compound & symmetry & method & volume per atom [A^3/atom] \\
\hline
LaPt3Be2 & Imm2 & r²SCAN & 16.0 \\
LaSb$_3$S$_6$ & P2$_1$/c & r²SCAN & 25.7 \\